{"compound": "C2AsPTe", "system": "sheet", "method": "PBE", "remark": "doubtful: it includes the strain energy of another functional's geometry", "mixing enthalpy ΔH_mix with respect to C₂As₂Te and C₂P₂Te in the same 2D structure [meV per atom]": -12.05}